We ran MS0 on As substituting for Se (site 3 of 3) in W2Se3Te [P-6m2] (1 in 18) (remark: doubtful) and found that its calculated width of the largest electronic gap close to EF is 0.432 eV.
When a (100) slab of Ag2CuInSe4 [I-42m, no. 121] (3.6 Å thick film) is calculated with optB88-vdW, the calculated smallest direct gap is 0.385 eV.
We ran PBEsol on a (100) slab of Au4InSnSb2 [I4/mmm, no. 139] (14.1 Å thick film) and found that its workfunction is 4.53 eV.
We ran r²SCAN on a (010) slab of InGeTe3 [P2_1/m, no. 11] (8.5 Å thick film) and found that its density of electronic states g(E) within roughly 0.2 eV on either side of the Fermi level is 0.350 states/eV per atom.
We ran SOGGA on Mg2Zn4SSe5 [P3m1, no. 156] and found that its calculated width of the largest electronic gap close to EF is 1.526 eV and its calculated E_LUMO − E_HOMO is 1.526 eV.
We ran LDA on substitutional indium on the phosphorus site (site 2 of 5) in beryllium diphosphide (BeP2) [C2/c, no. 15] (1 of 32 replaced) and found that its calculated E_LUMO − E_HOMO is 0.146 eV.
When substitutional titanium on the yttrium site (next to 12 Si) in Y2PtSi3 [P6/mmm, no. 191] (1 of 8 replaced) is calculated with r²SCAN, the density of electronic states g(E) within roughly 0.4 eV on either side of the Fermi level is 0.314 states/eV per atom.
When substitutional silver on the ruthenium site in Ti3MoRu2 [P4/mmm, no. 123] (1 of 8 replaced) is calculated with r²SCAN, the ΔE_sub is 1.97 eV.
We ran r²SCAN on Sr substituting for Ca in BaCa [R-3m] (1 in 16) and found that its density of electronic states g(E) within roughly 0.4 eV on either side of the Fermi level is 1.404 states/eV per atom.
We ran MACE-MPA-0 (machine-learned potential) on TaMn3Ni12 [P4/mmm] and found that its ΔHf is -0.19 eV atom⁻¹.
When PtAg2Cu4 [R3m] is calculated with PBEsol, the minimum optical phonon frequency ω_min at the Γ point (imaginary modes negative) is 38.16 cm⁻¹.
When the (11-20) surface of GaAl3PSb3 [R3m] (10.6 Å film) is calculated with r²SCAN, the ionisation energy is 5.14 eV.